Computed values

## BiAgCuF₈ (Cm, monoclinic), uniaxial strain ε = -1.5% along [100]
DFT (PBEsol) results
density of states within about 0.4 eV of the Fermi level: 0.367 states/eV per atom
spin polarisation near the Fermi level: -11.03 %
largest spin moment on one atom: 0.654 μB
energy relative to the unstrained cell: 0.606 meV/atom
uniaxial stress, positive in tension: -0.426 GPa

## PdAuCu2In8 (I4/mmm)
AM05 results
density of states within about 0.4 eV of the Fermi level: 0.361 states/eV per atom

## WNb₁₁ (Immm, orthorhombic), uniaxial strain ε = -1.5% along [010]
DFT (r2SCAN) results
density of states within about 0.4 eV of the Fermi level: 1.263 states/eV per atom
energy relative to the unstrained cell: 0.708 meV/atom
uniaxial stress, positive in tension: -0.655 GPa

## In₂AgAu₉ (I4/mmm, tetragonal), ordered, space group I4/mmm, 56% unlike pairs
DFT (PBEsol) results
density of states within about 0.4 eV of the Fermi level: 0.328 states/eV per atom
energy relative to the P4/mmm order: -2.577 meV/atom

## AgSc₃CdMg (I4/mmm, tetragonal), under biaxial strain of -2% in the (110) plane
TM results
density of states within about 0.4 eV of the Fermi level: 0.968 states/eV per atom

## Ir₃Co₃Sc₂B₄ (P6/mmm, hexagonal), +2.25% [11̄00]/[0001] shear strain
DFT (r2SCAN) results
density of states within about 0.4 eV of the Fermi level: 0.401 states/eV per atom
spin polarisation near the Fermi level: 19.78 %
largest spin moment on one atom: 0.731 μB
energy relative to the unstrained cell: 2.546 meV/atom
shear stress: 3.096 GPa

## Ni7PtSn8 (P-3m1), -2.25% uniaxial strain along [1-100]
DFT (PBEsol) results
density of states within about 0.4 eV of the Fermi level: 0.454 states/eV per atom
energy relative to the unstrained cell: 3.079 meV/atom
uniaxial stress, positive in tension: -2.594 GPa

## Ta₃Zn₂O₈ (C2/m, monoclinic)
hybrid DFT (HSE06) results
density of states within about 0.4 eV of the Fermi level: 0.219 states/eV per atom

## ZrHf₄S₉Te (P3m1, trigonal), under biaxial strain of -1% in the (0001) plane
SCAN+rVV10 results
density of states within about 0.4 eV of the Fermi level: 0.166 states/eV per atom

## WNbSe₅ (P2₁/m, monoclinic)
hybrid DFT (HSE06) results
density of states within about 0.4 eV of the Fermi level: 0.121 states/eV per atom

## Pd5PtSn8 (P2/m), +2.4% shear strain between [001] and [010]
DFT (PBEsol) results
density of states within about 0.4 eV of the Fermi level: 0.355 states/eV per atom
energy relative to the unstrained cell: 1.577 meV/atom
shear stress: 1.029 GPa

## Al₈Pt₄RhIr (P2/m, monoclinic)
DFT (r2SCAN) results
density of states within about 0.4 eV of the Fermi level: 0.143 states/eV per atom
shear modulus (Hill average): 98.17 GPa
Young's modulus (Hill average): 249.4 GPa
Poisson's ratio (Hill average): 0.270
longitudinal speed of sound in a polycrystal: 5.549 km/s
transverse speed of sound in a polycrystal: 3.113 km/s

## Ag₄Ta (C2/m, monoclinic)
BLYP results
density of states within about 0.4 eV of the Fermi level: 0.709 states/eV per atom

## Bi₂PtNiO₈ (P2/m, monoclinic)
optPBE-vdW results
remark: doubtful: the average over energy may be far from the value at the Fermi level itself, and can even change the other way
density of states within about 0.4 eV of the Fermi level: 0.347 states/eV per atom

## FeWP2 (P63/mmc)
hybrid DFT (HSE06) results
remark: doubtful: the average over energy may be far from the value at the Fermi level itself, and can even change the other way
density of states within about 0.4 eV of the Fermi level: 0.305 states/eV per atom

## Co2Ni3Pt5Cu6 (P1), P1 order with 47% unlike pairs
BEEF-vdW results
density of states within about 0.4 eV of the Fermi level: 0.988 states/eV per atom
spin polarisation near the Fermi level: -43.01 %
largest spin moment on one atom: 1.819 μB

## GaHgRh₂ (P4₂/mmc, tetragonal)
DFT (r2SCAN) results
remark: doubtful
density of states within about 0.4 eV of the Fermi level: 0.446 states/eV per atom

## Zr₃Y₅N₈ (R3̄m, rhombohedral)
r2SCAN+SOC results
density of states within about 0.4 eV of the Fermi level: 0.210 states/eV per atom

## GaAl₃Y₂N₆ (P4mm, tetragonal), pressure: 5 GPa
DFT-LDA results
density of states within about 0.4 eV of the Fermi level: 0.060 states/eV per atom

## AuIn₅Sb₆ (C222, orthorhombic)
WC results
density of states within about 0.4 eV of the Fermi level: 0.389 states/eV per atom

## Sn₂MoHfSe₈ (C2/m, monoclinic), -2.25% biaxial strain parallel to (010), zero out-of-plane strain
rev-vdW-DF2 results
density of states within about 0.4 eV of the Fermi level: 0.495 states/eV per atom
largest spin moment on one atom: 0.001 μB
energy relative to the unstrained cell: 7.652 meV/atom
mean in-plane stress, positive in tension: -2.299 GPa

## Sn₄ZnAlIn₄Mg₂ (I222, orthorhombic), under biaxial strain of -1% in the (010) plane
r2SCAN+D3(BJ)+SOC results
density of states within about 0.4 eV of the Fermi level: 0.339 states/eV per atom

## Zn₄IrMn (C2/m, monoclinic), uniaxial strain ε = +1.5% along [100]
hybrid DFT (HSE06) results
density of states within about 0.4 eV of the Fermi level: 0.163 states/eV per atom
largest spin moment on one atom: 4.268 μB

## Ni2Pd4Cu3In3 (P3m1), at 6 GPa
DFT (PBEsol) results
remark: doubtful: the average over energy may be far from the value at the Fermi level itself, and can even change the other way
density of states within about 0.4 eV of the Fermi level: 0.523 states/eV per atom

## SnAgPd₂ (Pmmm, orthorhombic)
r2SCAN-L results
density of states within about 0.4 eV of the Fermi level: 0.480 states/eV per atom

## Cd₂AgMgTe₄ (Ama2, orthorhombic), keeping the MgAgZn₂Te₄ lattice
r2SCAN+SOC results
density of states within about 0.4 eV of the Fermi level: 0.377 states/eV per atom

## AgFe₂S₄ (Fd3̄m, cubic)
TM results
remark: not the ground state
density of states within about 0.4 eV of the Fermi level: 0.716 states/eV per atom
spin polarisation near the Fermi level: -67.18 %
largest spin moment on one atom: 1.424 μB

## Bi₈NiZnRh₂ (I4/mmm, tetragonal)
DFT (PBEsol) results
density of states within about 0.4 eV of the Fermi level: 0.384 states/eV per atom
shear modulus (Hill average): 23.19 GPa
Young's modulus (Hill average): 63.57 GPa
elastic constant C11: 142.6 GPa
elastic constant C12: 55.82 GPa
elastic constant C13: 50.35 GPa

## Bi₄InAlSe₈ (P2/m, monoclinic)
LAK results
density of states within about 0.4 eV of the Fermi level: 0.350 states/eV per atom

## TiSiGe (P2/c)
DFT (PBEsol) results
density of states within about 0.4 eV of the Fermi level: 0.370 states/eV per atom

## Ga₃In₃PSb₅ (Pmm2, orthorhombic)
TM results
density of states within about 0.4 eV of the Fermi level: 0.418 states/eV per atom

## MoWTaN₃ (R3, rhombohedral), uniaxial strain ε = -0.75% along [0001]
OFR2 results
density of states within about 0.4 eV of the Fermi level: 0.425 states/eV per atom